DFT results

formula & case & theory & remark & ⁶⁷Zn quadrupole coupling C_Q (eQV_zz/h) [MHz] \\
\hline
amorphous InGaZnO4 of low density (5.24 g/cm³) & Zn atom (bonded to 4 O at 1.94 to 2.14 Å), defect-free, quenched sample 8 & LAK on r2SCAN geometries & such values missed their lab check; a learned potential made the glass & 29.9 \\